{"compound": "trigonal SrCu₂Se₂", "space_group": "P-3m1, #164", "method": "r²SCAN + spin-orbit coupling", "valence split off energy [eV]": 0.14, "valence spin splitting [meV]": 0.00, "valence spin splitting coefficient α [eV Å]": 0.00, "conduction spin splitting [meV]": 0.00, "conduction spin splitting coefficient α [eV Å]": 0.00}